r²SCAN run on CaNi6Ge4 [P-6m2] finished: states at the Fermi level per eV per atom of its element (Ca 3d) = 0.34, states at the Fermi level per eV per atom of its element (Ni 3d) = 0.45, states at the Fermi level per eV per atom of its element (Ge 4s) = 0.027, states at the Fermi level per eV per atom of its element (Ge 4p) = 0.31
r²SCAN run on La2Au4InSi3 [P-4m2] finished: states at the Fermi level per eV per atom of its element (La 5d) = 0.52, states at the Fermi level per eV per atom of its element (La 4f) = 0.096, states at the Fermi level per eV per atom of its element (Au 5d) = 0.095, states at the Fermi level per eV per atom of its element (In 5s) = 0.063, states at the Fermi level per eV per atom of its element (In 5p) = 0.27, states at the Fermi level per eV per atom of its element (Si 3p) = 0.31
r²SCAN run on ZnNb2Se4 [C2/m] finished: states at the Fermi level per eV per atom of its element (Zn 3d) = 0.006, states at the Fermi level per eV per atom of its element (Nb 4d) = 0.92, states at the Fermi level per eV per atom of its element (Se 4p) = 0.14
r²SCAN run on Zr2V4Al3N3 [C2/c] finished: states at the Fermi level per eV per atom of its element (Zr 4d) = 0.46, states at the Fermi level per eV per atom of its element (V 3d) = 1.07, states at the Fermi level per eV per atom of its element (Al 3p) = 0.10, states at the Fermi level per eV per atom of its element (N 2p) = 0.087
r²SCAN run on Zr4Ni [C2/m] finished: states at the Fermi level per eV per atom of its element (Zr 4d) = 0.98, states at the Fermi level per eV per atom of its element (Ni 3d) = 0.63
r²SCAN run on TaV2W3Mo6 [Cmmm] finished: states at the Fermi level per eV per atom of its element (Ta 5d) = 0.31, states at the Fermi level per eV per atom of its element (V 3d) = 0.49, states at the Fermi level per eV per atom of its element (W 5d) = 0.25, states at the Fermi level per eV per atom of its element (Mo 4d) = 0.31
r²SCAN run on Zr3Ti13 [Amm2] finished: states at the Fermi level per eV per atom of its element (Zr 4d) = 0.67, states at the Fermi level per eV per atom of its element (Ti 3d) = 0.86
r²SCAN run on Sc3HfAl4 [Pmma] finished: states at the Fermi level per eV per atom of its element (Sc 3d) = 0.74, states at the Fermi level per eV per atom of its element (Hf 5d) = 1.06, states at the Fermi level per eV per atom of its element (Al 3p) = 0.20